{"compound": "rhombohedral ordered ZnS0.5Se0.5", "space_group": "R3m", "method": "HSE06@PBE", "calculated lowest direct band-gap energy E_dir [eV]": 2.515}
{"compound": "tetragonal SrMg2Ag2", "space_group": "I4/mmm", "system": "on the lattice of SrMg2Zn2", "method": "DFT-PBEsol", "K_0 [GPa]": 52}
{"compound": "orthorhombic Ba2Mg4CoPt", "space_group": "Amm2", "system": "Amm2 order with 44% unlike pairs", "method": "SOGGA11", "calculated bandgap [eV]": 0.0}
{"compound": "beta-tin selenide", "space_group": "Cmcm", "system": "-3% biaxial strain in the (001) plane", "method": "r2SCAN+rVV10", "E_strained − E_unstrained [meV per atom]": 11.21, "average in-plane stress (tensile positive) [GPa]": -2.388}
{"compound": "Ba2AgLiTe2F2", "space_group": "P-4m2", "method": "DFT (LDA)", "calculated bandgap [eV]": 1.8}
{"compound": "trigonal Pd4In3Sn2Sb", "space_group": "P3m1", "method": "DFT (LDA)", "remark": "doubtful: it includes the strain energy of another functional's geometry", "heat of formation [eV atom⁻¹]": -0.4}
{"compound": "Cu2CdTiTe4", "space_group": "I-42m", "method": "DFT-r2SCAN", "density [g/cm3]": 5.715, "⟨d_NN⟩ [Å]": 2.627, "a-axis lattice constant [Å]": 6.163, "cell length c [Å]": 12.20, "average Ti-site bond length (4 nearest neighbors) [Å]": 2.637}
{"compound": "triclinic C7H5Br2NO2", "space_group": "P-1", "system": "+2% uniaxial strain along [010]", "method": "r2SCAN+D3(BJ)", "longest center-to-vertex distance in the Br coordination polyhedron [Å]": 1.898, "average lateral strain [%]": -0.501}